DFT results

Crystal, Case, Method, Remark, Result
the gas-phase reaction Si(NMe2)(OH)3 → Si(OH)3 + NMe2, -, a collision-limit estimate on CCSD(T)//PBE0-D3(BJ), not checked against measurements, log10 of an upper bound on the high-pressure rate constant in s⁻¹ at 200 °C -27.8; log10 of an upper bound on the high-pressure rate constant in s⁻¹ at 300 °C -19.5; log10 of an upper bound on the high-pressure rate constant in s⁻¹ at 400 °C -13.7
the gas-phase reaction BH2(CF3) → BH2 + CF3, -, a collision-limit estimate on ωB97M-V//PBE0-D3(BJ), not checked against measurements, log10 of an upper bound on the high-pressure rate constant in s⁻¹ at 200 °C -30.5; log10 of an upper bound on the high-pressure rate constant in s⁻¹ at 300 °C -22.1; log10 of an upper bound on the high-pressure rate constant in s⁻¹ at 400 °C -16.2
gas-phase reaction Ga(OEt)3 → Ga(OEt)2 + OEt, -, a collision-limit estimate on CCSD(T)//PBE0-D3(BJ), not checked against measurements, log10 of an upper bound on the high-pressure rate constant in s⁻¹ at 200 °C -21.7; log10 of an upper bound on the high-pressure rate constant in s⁻¹ at 300 °C -14.3; log10 of an upper bound on the high-pressure rate constant in s⁻¹ at 400 °C -9.1
the gas-phase reaction [Ca(Me-amd)2]2 → 2 Ca(Me-amd)2, "Me-amd: N,N'-dimethylacetamidinato", a collision-limit estimate on ωB97M-V//PBE0-D3(BJ), not checked against measurements, log10 of an upper bound on the high-pressure rate constant in s⁻¹ at 200 °C -0.6; log10 of an upper bound on the high-pressure rate constant in s⁻¹ at 300 °C 2.9; log10 of an upper bound on the high-pressure rate constant in s⁻¹ at 400 °C 5.4
gas-phase reaction WO2F2 → WOF2 + O, -, a collision-limit estimate on ωB97M(2)//PBE0-D3(BJ), not checked against measurements, log10 of an upper bound on the high-pressure rate constant in s⁻¹ at 200 °C -57.9; log10 of an upper bound on the high-pressure rate constant in s⁻¹ at 300 °C -44.7; log10 of an upper bound on the high-pressure rate constant in s⁻¹ at 400 °C -35.5
gas-phase reaction ZnCl(NiPr2) → ZnCl + NiPr2, -, a collision-limit estimate on PBE0-D3(BJ), not checked against measurements, log10 of an upper bound on the high-pressure rate constant in s⁻¹ at 200 °C -12.2; log10 of an upper bound on the high-pressure rate constant in s⁻¹ at 300 °C -6.9; log10 of an upper bound on the high-pressure rate constant in s⁻¹ at 400 °C -3.1
gas-phase reaction Ir(dmap)3 → Ir(dmap)2 + dmap, dmap: 1-dimethylamino-2-propoxo, a collision-limit estimate on PBE0-D3(BJ), not checked against measurements; the functionals disagree widely, log10 of an upper bound on the high-pressure rate constant in s⁻¹ at 200 °C 1.3; log10 of an upper bound on the high-pressure rate constant in s⁻¹ at 300 °C 5.0; log10 of an upper bound on the high-pressure rate constant in s⁻¹ at 400 °C 7.7
gas-phase reaction SbMe2(SiH3) → SbMe2 + SiH3, -, a collision-limit estimate on ωB97M-V//PBE0-D3(BJ), not checked against measurements, log10 of an upper bound on the high-pressure rate constant in s⁻¹ at 200 °C -8.8; log10 of an upper bound on the high-pressure rate constant in s⁻¹ at 300 °C -4.2; log10 of an upper bound on the high-pressure rate constant in s⁻¹ at 400 °C -0.9
gas-phase reaction In(NMe2)2 → In(NMe2) + NMe2, -, a collision-limit estimate on PBE0-D3(BJ), not checked against measurements, log10 of an upper bound on the high-pressure rate constant in s⁻¹ at 200 °C 11.6; log10 of an upper bound on the high-pressure rate constant in s⁻¹ at 300 °C 12.8
the gas-phase reaction COF2 → CF2 + O, -, a collision-limit estimate on PBE0-D3(BJ), not checked against measurements, log10 of an upper bound on the high-pressure rate constant in s⁻¹ at 200 °C -56.7; log10 of an upper bound on the high-pressure rate constant in s⁻¹ at 300 °C -43.7; log10 of an upper bound on the high-pressure rate constant in s⁻¹ at 400 °C -34.6
gas-phase reaction GaCl2I → GaCl2 + I, -, a collision-limit estimate on ωB97M-V//PBE0-D3(BJ), not checked against measurements, log10 of an upper bound on the high-pressure rate constant in s⁻¹ at 200 °C -13.0; log10 of an upper bound on the high-pressure rate constant in s⁻¹ at 300 °C -7.8; log10 of an upper bound on the high-pressure rate constant in s⁻¹ at 400 °C -4.2
gas-phase reaction In(dmae) → In + dmae, dmae: 2-dimethylaminoethoxo, a collision-limit estimate on PBE0-D3(BJ), not checked against measurements; spin-orbit coupling is treated only roughly, log10 of an upper bound on the high-pressure rate constant in s⁻¹ at 200 °C -21.4; log10 of an upper bound on the high-pressure rate constant in s⁻¹ at 300 °C -14.7; log10 of an upper bound on the high-pressure rate constant in s⁻¹ at 400 °C -10.0
gas-phase reaction Pt(EtCp)Me3 → PtMe3 + EtCp, -, a collision-limit estimate on ωB97M-V//PBE0-D3(BJ), not checked against measurements, log10 of an upper bound on the high-pressure rate constant in s⁻¹ at 200 °C -12.4; log10 of an upper bound on the high-pressure rate constant in s⁻¹ at 300 °C -6.5; log10 of an upper bound on the high-pressure rate constant in s⁻¹ at 400 °C -2.4
gas-phase reaction Ti(tBu)(NMe2)3 → Ti(NMe2)3 + tBu, -, a collision-limit estimate on CCSD(T)//PBE0-D3(BJ), not checked against measurements, log10 of an upper bound on the high-pressure rate constant in s⁻¹ at 200 °C -6.5; log10 of an upper bound on the high-pressure rate constant in s⁻¹ at 300 °C -1.8; log10 of an upper bound on the high-pressure rate constant in s⁻¹ at 400 °C 1.4
gas-phase reaction MoCl → Mo + Cl, -, a collision-limit estimate on ωB97M(2)//PBE0-D3(BJ), not checked against measurements, log10 of an upper bound on the high-pressure rate constant in s⁻¹ at 200 °C -26.6; log10 of an upper bound on the high-pressure rate constant in s⁻¹ at 300 °C -19.4; log10 of an upper bound on the high-pressure rate constant in s⁻¹ at 400 °C -14.4
gas-phase reaction MoCp2H2 → MoCp2H + H, -, a collision-limit estimate on ωB97M-V//PBE0-D3(BJ), not checked against measurements, log10 of an upper bound on the high-pressure rate constant in s⁻¹ at 200 °C -13.3; log10 of an upper bound on the high-pressure rate constant in s⁻¹ at 300 °C -8.0; log10 of an upper bound on the high-pressure rate constant in s⁻¹ at 400 °C -4.3